DFT results

| Formula | Functional | Result |
|---|---|---|
| arsenic dopant replacing silicon at site 4 of atomic plane 3 (coordinated by 4 Si) at the interface between silicon and amorphous Ti0.50Si0.50, sample 26 | HSE06+SOC | bulk-to-site segregation energy -0.409 eV; ΔΦ_Bn -0.250 eV |
| Sn for Si in the film (site 10, with 7 Ti and 2 Si as neighbours) at a contact of amorphous Ti0.62Si0.38 on Si, sample 4 | PET-MAD (a learned potential, unrelaxed) | bulk-to-site segregation energy 1.39 eV |
| O/Co(0001) (ε = -2%) | r2SCAN (four layers) | adsorption energy E_ads of O at 1/4 monolayer -2.67 eV; adsorption energy E_ads of the O added between 1/4 and 1/2 ML -1.73 eV; E_ads(O) from 1/2 to 1 ML -0.848 eV; O–surface stretching frequency at 1/4 ML 530 1/cm |
| sample 14 of silicon contacted by amorphous Ti0.50Si0.50 with the Si atom at site 2 of plane 1 (adjacent to 4 Ti and 3 Si) replaced by Sb | PET-MAD (a learned potential, unrelaxed) | bulk-to-site segregation energy 0.245 eV |